SnPb3Se2Te2 (Imm2) was studied in r2SCAN, where its energy of formation equals -0.5 eV per atom. Al2 Br6 Pb1 (#146) was studied in LDA (remark: doubtful: it includes the strain energy of another functional's geometry), where its energy of formation equals -1.2 eV per atom. Within HSE06, SrCa3Cd4P6 (Cm) is found to have an energy of formation of -0.8 eV per atom. Bi2 Ge2 O7 (#12) was studied in PBEsol, where its energy of formation equals -1.6 eV per atom. Ga1 Na1 Se2 (#122) was studied in SOGGA, where its energy of formation equals -0.8 eV per atom. Within PBEsol, Mo4AlSi3Ge4 (Imm2) is found to have an energy of formation of -0.4 eV per atom. Within PBEsol, La6Ag2Zn (P-3m1) is found to have an energy of formation of -0.1 eV per atom. Ni2 Se1 Y2 (#166) was studied in PBEsol, where its energy of formation equals -1.0 eV per atom.